First-principles data

Meep, on r2SCAN with the gap of G₀W₀@r2SCAN gives double perovskite NbAlSr2O6 (gap: G0W0, wavelength: 193, period: 100, width: 30, height: 150) a 193 nm extinction ratio as a wire-grid polarizer of 37.2 dB and an optical transmission through the wire-grid polarizer (WGP) at 193 nm of 13 %.
DFT-r2SCAN predicts that ordered Hg0.5Zn0.5Ga2O4 [F-43m] has a bulk modulus B of 185 GPa.
r2SCAN+rVV10 gives Bi3TlTe2I6 [R-3m] an elastic shear modulus of 6 GPa and an E-modulus of 15 GPa.
DFT-r2SCAN predicts that Bi3Ho8O8Te [P-3m1] has a bulk modulus B of 106 GPa.
DFT-r2SCAN predicts that Au2BeSiS4 [I222] has a volume per atom of 21 Å3/atom.
DFT-r2SCAN gives NbZr5N5H2 [P3m1] a formation energy per atom of -1.5 eV/atom.
r2SCANh predicts that LaNF2 [Immm] has a volume per atom of 21 Å3/atom.
DFT-r2SCAN gives Mn3LiAsTe3 [R3m] (remark: the magnetic order is undecided) a magnetization M of 0.0 μ_B/atom.
r2SCAN, with independent particles predicts that Ir4ThBaGe4 [P4/mmm] has an Im(ñ) of the film at 193 nm of 1.89, a film n at 193 nm of 1.99 and a layer thickness d (OD = 3, λ = 193 nm) of 56 nm.
DFT-HSE06 predicts that WSr3O6 [P2_1/c] (temperature: 300) has a HSE06 BTE lattice thermal conductivity κL in the best-conducting direction at 300 K of 1.22 W/mK, a κL,avg (300 K, isotopically pure, BTE, HSE06) of 1.17 W/mK, a proportion of heat-carrying phonon scattering due to 4-phonon interactions at 300 K (Peierls-Boltzmann equation, HSE06 hybrid functional) of 14.2 %, a Λ at κ_cum/κL = 0.5 (HSE06 phonon BTE, 300 K) of 5.6 nm, a BTE-calculated a-axis lattice thermal conductivity κL at T = 300 K at the HSE06 level of 1.14 W/mK and a lattice thermal conductivity along the b axis at 300 K from the Boltzmann transport equation with HSE06 of 1.17 W/mK.
DD-r2SCANH with spin-orbit coupling predicts that tetragonal perovskite TiPbO3 has a calculated band gap Eg of 3.4 eV.
DFT-PBEsol gives the BeCo3Ti3B2 (30-31) surface [P-62m] (spin-restricted) a surface energy σ of 3.3 J m⁻².